Simulation summary

compound  symmetry  theory  result
Ba1 Co1 N1  Pnma  DFT-r2SCAN  magnetic moment 0.00 μB/atom
Cl6 Cs2 Li1 Mo1  R-3m  DFT-HSE06  calculated bandgap 3.61 eV
K4 Se8 U1 Y3  R-3m  r2SCAN+rVV10  nearest-neighbour bond length d(Y–Se) 2.89 Å; nearest-neighbour bond length d(U–Se) 2.94 Å; nearest-neighbour bond length d(K–Se) 3.24 Å
La5O4(TeO3)2Br3  C2/m  DFT-r2SCAN  formation enthalpy -2.83 eV/atom
NbAuAl  P-6m2  DFT-r2SCAN  ε2 at 0.5 eV excluding the intraband (Drude) term 25; ε2 at 0.75 eV excluding the intraband (Drude) term 33; ε2 at 1 eV excluding the intraband (Drude) term 38; ε2 at 1.25 eV excluding the intraband (Drude) term 33; ε2 at 1.5 eV excluding the intraband (Drude) term 25; ε2 at 2 eV excluding the intraband (Drude) term 23
Ni(CH3O2N2)2·2H2O  C2/c  r2SCAN+U+rVV10  nickel electric field gradient (Vzz) -3.39 ×10²¹ V/m²; electric field gradient asymmetry η at the nickel nucleus 0.76; magnitude of CQ(Ni) 13.3 MHz; highest NQR transition frequency for Ni 7.24 MHz; carbon electric field gradient (Vzz) 2.79 ×10²¹ V/m²; electric field gradient asymmetry η at the carbon nucleus 0.13
MgCd2WO6  P21/c  DFT-r2SCAN  hole effective mass mh* at 4° from [100] 3.1 mₑ; mh* along b 3.5 mₑ; hole effective mass at 4° from the normal to the ab plane 4.8 mₑ
RbCrUO6(NO3)  P21/c  DFT-r2SCAN  electron effective mass for density of states calculations 13 mₑ; CB effective density of states at 300 K 1.2e+21 cm^-3; energy separation to the next conduction band 0.00 eV; mh* 9.1 mₑ; density of states effective mass of holes 6.1 mₑ; Nv at 300 K 3.8e+20 cm^-3
Cu2 Ni4 P6 Sr3  Immm  DFT-r2SCAN  magnitude of CQ(Cu) 11.6 MHz; highest NQR transition frequency for Cu 6.41 MHz
P1 S2 Se2 Y1  P-1  r2SCAN+rVV10  energy above the ground-state hull 5 meV atom⁻¹; cohesive energy Ec 4.35 eV/atom; calculated density 3.82 g cm⁻³
antiperovskite Mn3NiN  Pm-3m  DFT-r2SCAN  manganese electric field gradient (Vzz) -7.19 ×10²¹ V/m²; electric field gradient asymmetry η at the manganese nucleus 0.19; magnitude of CQ(Mn) 57.3 MHz; highest NQR transition frequency for Mn 17.1 MHz; nickel electric field gradient (Vzz) -0.89 ×10²¹ V/m²; electric field gradient asymmetry η at the nickel nucleus 0.00
Mg5 P1 Pd6  Cmmm  DFT-r2SCAN  average volume of magnesium atoms by Bader partitioning 5.5 Å^3; average volume of palladium atoms by Bader partitioning 23.5 Å^3; average volume of phosphorus atoms by Bader partitioning 15.8 Å^3
RbAsBrF3  P-1  r2SCAN shifted to the HSE06 gap  refractive index at 589 nm in a direction 50° from the a axis 1.61; refractive index (589 nm, 33° from c) 1.78; 589 nm refractive index along an indicatrix axis inclined at 6° to b 1.80
Ag1 As1 Eu1  P63/mmc  DFT-r2SCAN  calculated bandgap 0.00 eV
LaMgCuGa2  I-4m2  DFT-r2SCAN  gallium electric field gradient (Vzz) 2.46 ×10²¹ V/m²; electric field gradient asymmetry η at the gallium nucleus 1; magnitude of CQ(Ga) 10.2 MHz; highest NQR transition frequency for Ga 5.86 MHz
Ca1 Hf4 S8  R-3m  DFT-r2SCAN  ε2 at 3 eV excluding the intraband (Drude) term 10; ε2 at 5 eV excluding the intraband (Drude) term 3.0